Computed values

crystal	space group	system	theory	remark	result	measured
Bi₂Mg₄O₉	Pbcn	-	r²SCAN	-	crystallographic density Dx 6.29 g cm⁻³; E_hull (compound itself excluded from the hull) 18 meV/atom; E_coh per atom 4.48 eV per atom	-
SnAs₂O₆	P3̄1m	-	r²SCAN	-	crystallographic density Dx 5.42 g cm⁻³; E_hull (compound itself excluded from the hull) 170 meV/atom; E_coh per atom 4.20 eV per atom	-
La₇BiO₁₂	P3m1	-	r²SCAN+rVV10	-	bulk modulus B 119 GPa	-
Sc₆Al₄B₉	P3̄m1	V_Al (q = 0), at the Al-rich extreme	r²SCAN	-	ΔEf 0.49 eV	-
body-centered cubic vanadium metal	-	(411) slab	r²SCAN	-	surface energy per unit area 2.84 J/m²	V (bcc, Im-3m): mean surface energy = 2.5 J/m²
Ruddlesden-Popper distrontium titanate	I4/mmm	gap: HSE06, wavelength: 589, thickness: 500	r²SCAN	-	calculated EP at the smallest direct gap 0.00 eV	-
Ca₂MnMoO₆	P2₁/c	-	r²SCAN+U	-	magnetization M 0.00 μB per atom	-
CaNi₁₂Ge₃As₄	P6̄	-	GGA-PBEsol	-	formation enthalpy -0.38 eV per atom	-
InSiO₂(AsO₄)	C2	(110) slab	r²SCAN	may be polar	surface energy per unit area 0.88 J/m²	-
SiC	R3m	(11-20) surface, against: water	r²SCAN+rVV10	-	semilocal IP 5.99 eV; semilocal EA 3.66 eV	SiC (6H, P63mc): electron affinity = 3.8 eV; SiC (phase not stated): ionisation energy = 6.46 eV (p-type; sum of electron affinity and band gap)
ThNiSn	F4̄3m	-	r²SCAN	-	formation enthalpy -0.73 eV per atom	-
NbGe2	Fddd	-	r²SCAN	-	bulk modulus B 147 GPa	-
Cs₄Rb₂MgV₂O₈Te	P3̄m1	-	r²SCAN	-	E_hull (compound itself excluded from the hull) 24 meV/atom	-
Li₂Mg₂Hf₃N₆	R3̄m	-	r²SCAN	-	formation enthalpy -1.56 eV per atom	-
Ta2TcB2	P4/mbm	(201) surface	RPBE	on (201), next to B, Ta and Tc, at a higher saddle than the lowest, with the bond at 1.67 Å	RPBE energy of the N₂ dissociation transition state relative to the gas-phase molecule and clean surface 0.72 eV	-
GaAlO₃	P2/c	-	HSE	-	formation enthalpy -2.53 eV per atom	-